Calculated properties

At the PBEsol ΔSCF on r2SCAN+rVV10 geometries level, a surface Mo atom (bonded to O and 10 Mo, and to O of the adsorbate; 1.1 Å below the adsorbate-free surface's top heavy atom) beside reacted BuPO3H2 (split into C4H10O3P (on Mo) and H (on O)) on half-monolayer (2×1) phase of O in triply coordinated sites on Mo(110) (0.55 nm⁻² coverage) (remark: its lab check passed, but had no case like this; other products may be lower) shows a Mo 3d5/2 binding energy (referenced to the Fermi level, calibrated to one measured line) of 228.19 eV and a molybdenum 3d5/2 core-electron binding energy shift (ΔCEBE) from the same level in the substrate of 0.30 eV.